First-principles data

Within PBEsol ΔSCF on r2SCAN+rVV10 geometries, a surface Hf atom (bonded to 4 O and 2 F, and to Cl of the adsorbate; 1.1 Å below the adsorbate-free surface's top heavy atom) beside intact adsorbed ZrCl4 on F-terminated monoclinic HfO2(001) (7.6 bridging F/nm²) (coverage 0.95 per nm²) (remark: its lab check passed, but had no case like this; one of several forms of this termination; the surface is metastable, as it has a lower form; less sure for a transition metal in a compound) is found to have a core-level Hf 4f7/2 binding-energy shift (relative to the substrate's own line) of 0.41 eV.